Q: What does r2SCAN+rVV10//rev-vdW-DF2 give for a (1 0 1)-oriented zirconium trialuminide surface in I4/mmm (outer planes as cut: Al/Al/Al/Al at depths of 0.0/0.5/1.0/1.5 Å, number 1 by rising energy of 2 such terminations, which differ deeper down, axes: 4.0 × 4.0 × 17.3 Å) (remark: not checked against measurements)?
A: The surface energy (at mid-range chemical potentials) is 1.88 J/m².

Task: estimate the transition-state theory on r2SCAN+rVV10 result for the reaction Si (second layer) + Ge (top layer) → Si (top layer) + Ge (second layer) (direct exchange between the top two layers; the two bonded atoms swap places directly, with no adatom or vacancy to help) on Ge(001)-2x1:H (2.56 nm² cell) (remark: not checked against measurements).
Answer: log10 of the rate constant of crossing the barrier in s⁻¹ (300 °C) -12.6, log10 of the rate constant of crossing the barrier in s⁻¹ (400 °C) -8.6 and log10 of the rate constant of crossing the barrier in s⁻¹ (500 °C) -5.6

Q: What does r2SCAN+rVV10 give for a neutral B atom on Ga's site in bare GaN(10-10) surface (1.32 nm² cell)?
A: The mean length of the B atom's bonds to the host (in the top atomic layer) is 1.51 Å, the mean length of the B atom's bonds to the host (in the second atomic layer) is 1.64 Å, the mean length of the B atom's bonds to the host (in the third atomic layer) is 1.66 Å, the mean length of the B atom's bonds to the host (in the fourth atomic layer) is 1.66 Å and the mean length of the B atom's bonds to the host (in the sixth atomic layer) is 1.67 Å.

Task: estimate the GGA-PBEsol result for rutile TiO2 with 2 Al for Ti and 1 O vacancy in 16 formula units (lowest arrangement found, (100) film at +1% biaxial strain, space group P1, the ideal rutile cell's axes) (remark: not checked against measurements; the rutile cell can't hold a distortion that may lower it; undoped rutile TiO2 comes out much too soft; includes local shifts around the defects).
Answer: mean polar displacement of Ti along a 0.037 Å, mean polar displacement of Ti along b 0.039 Å and mean polar displacement of Ti along c 0.058 Å

Task: estimate the ωB97X-D3(BJ) result for gaseous PdOCl⁻ (triplet, anion of: chlorooxopalladium).
Answer: zero-point energy 0.079 eV

Q: What does HISS give for Cl_O in amorphous In-Ga-Zn-O (In:Ga:Zn = 4:2:3) (at an O site originally bonded to Ga at 1.82 Å, Zn at 1.97 Å, Zn at 2.02 Å, In at 2.26 Å, Fermi level at the conduction band minimum, against ½Cl2 and ½O2) (remark: a learned potential made the glass; not checked against measurements; one site in one model; includes a lasting rearrangement of the glass)?
A: The formation energy (charge +1) is 2.36 eV and the formation energy (charge -1) is 3.51 eV.

Q: What does r2SCAN+rVV10 give for antipolar orthorhombic (Pbca) Hf0.5Zr0.5O2 with N on 9.38% of the anion sites and compensating vacancies on 4.69% of the O sites (stress-free, one quasi-random Hf16Zr16O55N6 cell)?
A: The effective coordination number of N is 3.8 and the mean bond length of N is 2.161 Å.

Q: What does optB88-vdW//rev-vdW-DF2 give for the reaction Zn(C2H5)(hfac)* → Zn(hfac)* + C2H5* on Cu(111) (hfac: hexafluoroacetylacetonate) (remark: this method puts whole depositions too far uphill)?
A: The reaction energy (each species adsorbed separately) is 0.21 eV.

Q: What does HISS give for an O vacancy decorated with 2 H near the interface of amorphous SiO$_{2}$ on amorphous InGaZnO$_{4}$ (model no. 2) (1.2 Å into the amorphous InGaZnO4 from interface 1) (remark: one site in one model; the defect moves or rebonds away from this site; a nearby site is lower; a lower structure may be missing; the passivant doesn't stay bonded at the defect; an unsure charge correction; not checked against measurements)?
A: The passivation reaction energy (negative if exothermic) exchanging atoms with H2 molecules (Fermi level at mid-gap of amorphous InGaZnO4) is -3.92 eV.

Task: estimate the r2SCAN+rVV10 + transition-state theory with a kT/h prefactor result for a carbon dangling bond with three silicon back bonds near the interface between SiO$_{2}$ and the polar surfaces of 4H-SiC (0.8 Å into the 4H-SiC from interface 2, the C face, (000-1), of 4H-SiC against SiO2, total charge 0, reaction: C• + H2O → C-OH + H) (remark: one path at one site in one model; not checked against measurements).
Answer: log10 of the zero-point-corrected forward rate per second (at 125 °C) -13.3, log10 of the zero-point-corrected forward rate per second (at 400 °C) -2.4, log10 of the zero-point-corrected reverse rate per second (at 125 °C) 3.7 and log10 of the zero-point-corrected reverse rate per second (at 400 °C) 7.7

Q: What does HSE06 on r2SCAN geometries give for an O atom (bonded to 2 Ga and 1 Zn at 1.84 to 1.93 Å) in amorphous In-Ga-Zn oxide (In:Ga:Zn = 1:3:2) (defect-free, quenched sample 7) (remark: such values missed their lab check; a learned potential made the glass)?
A: The quadrupole coupling C_Q of ¹⁷O is 5.63 MHz.

Q: What does harmonic transition-state theory on r2SCAN+rVV10//rev-vdW-DF2 give for the reaction Al(CH3)3* → Al(CH3)2* + CH3* on Al/Ni-terminated NiAl(110) precovered with 5.3 CH3 per nm² (0.94 nm² cell) (remark: the same calculation in rev-vdW-DF2 missed its lab check on clean surfaces' barriers; the saddle has no imaginary mode on a rigid slab; may be too fast, as any rise to the separated fragments isn't counted)?
A: The log10 of the forward rate constant in s⁻¹ (200 °C) is 10.7, the log10 of the forward rate constant in s⁻¹ (300 °C) is 11.0, the log10 of the forward rate constant in s⁻¹ (400 °C) is 11.2 and the log10 of the reaction probability per collision from the gas (300 °C, if the layer doesn't block it) is 0.0.

Task: estimate the a collision-limit estimate on r2SCAN-D4//PBE0-D3(BJ) result for the gas-phase reaction Co(CO)2(NO)(SMe2) → Co(CO)2(NO) + Me2S (remark: not checked against measurements; the program warned about an electronic state).
Answer: log10 of an upper bound on the high-pressure rate constant in s⁻¹ (200 °C) 3.3, log10 of an upper bound on the high-pressure rate constant in s⁻¹ (300 °C) 6.0 and log10 of an upper bound on the high-pressure rate constant in s⁻¹ (400 °C) 7.8

Q: What does transition-state theory on optB88-vdW//r2SCAN+rVV10 give for H2 adsorbed on amorphous SiO2 with 4.1 OH per nm², carrying the product of O-H* + Ru(EtCp)(dmpd) → O-Ru(EtCp)* + Hdmpd (1.45 nm² cell, gas at 10 Pa) (remark: not checked against measurements; one patch of a glass that a learned potential made; the precursor's own reaction is doubtful; the slab has a lower form)?
A: The log10 of the equilibrium fractional coverage by the intact molecule, ignoring reactions (250 °C) is -7.7.

Task: estimate the DFT-LDA result for Sn-substituted rutile TiO$_{2}$ (1 Sn_Ti per 8-f.u. cell) ((110) film clamped to the lattice of SnO2, space group Cm, the ideal rutile cell's axes a ≤ b) (remark: not checked against measurements; the cell is polar, so this may be a frozen ferroelectric's response; undoped rutile TiO2 comes out much too soft; includes local shifts around the defects).
Answer: ionic polarization from formal charges 29.9 μC/cm²

Q: What does r²SCAN give for polar orthorhombic (Pca21) Hf$_{0.5}$Zr$_{0.5}$O$_{2}$ with Ge on 6.25% of the cation sites ((001) film at 0% biaxial strain, one quasi-random Hf15Zr15Ge2O64 cell, uniform polarization reversal with oxygen crossing the cation planes, through Pbcm) (remark: not checked against measurements)?
A: The switching barrier is 185.8 meV per formula unit, the energy of the reversed state relative to the start, with the dopants left in place is 0.2 meV per formula unit and the spontaneous polarization (half the charge switched along c) is 79.2 μC/cm².

Task: estimate the rev-vdW-DF2 result for NH3 adsorbed on Ni(111).
Answer: shortest bond from adsorbate N to surface Ni 2.01 Å and N-H bond length within the adsorbate 1.02 Å

Task: estimate the optB88-vdW//rev-vdW-DF2 result for CHC on the Co/Si-terminated (100) surface of CoSi (remark: the same calculation in rev-vdW-DF2 missed its lab check).
Answer: formation energy (against CH4(g) and H2(g)) 3.22 eV

Q: What does r2SCAN on HSE06 geometries give for the lithium–nitrogen complex ($\mathrm{Li_{Zn}}$–$\mathrm{N_{O}}$) in IGZO in P2/m (Ga and Zn ordered in rows, charge +1, spin 1/2, on the O site with 2 Ga and 2 Zn at a mean 2.03 Å, about C1 symmetry, nucleus: O with 2 Ga at 1.89 to 1.90 Å, 1 Li at 2.00 Å and 1 Zn at 2.21 Å, 3.35 Å from the atom with the most spin) (remark: this charge is never the stable one; in a test radical the isotropic part was over 25% off the all-electron value)?
A: The isotropic ¹⁷O hyperfine coupling a is -8.72 MHz and the axial ¹⁷O hyperfine coupling b (A∥ = a + 2b) is -3.57 MHz.

Task: estimate the scalar-relativistic CCSD(T) result for an isolated neutral O–Hg atom pair (lowest electronic state found, relative to the separate atoms) (remark: not checked against measurements).
Answer: interaction energy (0.2 Å apart) 10007.2 eV, interaction energy (0.25 Å apart) 6209.6 eV, interaction energy (0.3 Å apart) 4015.4 eV, interaction energy (0.35 Å apart) 2694.6 eV, interaction energy (0.4 Å apart) 1881.3 eV and interaction energy (0.45 Å apart) 1353.5 eV

Task: estimate the LC-ωPBE-D3(BJ)/SMD//B3LYP-D4 with no outer waters result for the aqueous equilibrium [Sn(H2O)5]²⁺ + C3H3N2⁻ ⇌ [Sn(C3H4N2)(OH)(H2O)2]⁺ + 2 H2O (ligand, in any protonation state: pyrazole) (remark: the same calculation in ωB97M-V/SMD missed its lab check; the method's mean absolute error on like measurements is 8.8 log units).
Answer: log10 of the binding constant at 25 °C 25.8

Task: estimate the HSE result for wurtzite Al0.75Sc0.25N with Hf on 2.08% of the cation sites and C on 2.08% of the anion sites (stress-free, one quasi-random Al35Sc12HfCN47 cell) (remark: not checked against measurements).
Answer: lattice constant a 3.239 Å and lattice constant c 4.988 Å

Task: estimate the ωB97M-V/SMD//B3LYP-D4 with no outer waters result for ligand exchange between [TaF$_{5}$(OH)]⁻ and HF yielding [TaF$_{6}$]⁻ and H$_{2}$O in aqueous solution (remark: not checked against measurements, and ωB97M-V/SMD's mean absolute error on binding constants is 8.1 log units).
Answer: log10 of the equilibrium constant at 25 °C 7.5 and standard Gibbs energy of reaction at 25 °C -42.7 kJ/mol

Q: What does r2SCAN+rVV10 give for SiH$_{4}$ adsorbed on fluorinated rutile SnO$_{2}$(110) with 4.7 terminal and 4.7 bridging F per nm² (coverage 0.78 per nm², reacted: split into SiH2F2 (with F2 from the surface, unbound) and H2 (unbound), 2 Si-H bonds opened and 1 H-H bond formed) (remark: not checked against measurements; electrons probably enter the slab's conduction band, so it's sensitive to the cell and method; depends on the slab's thickness; other products may be lower)?
A: The reactive adsorption energy from the gas (negative if exothermic) is -1.65 eV.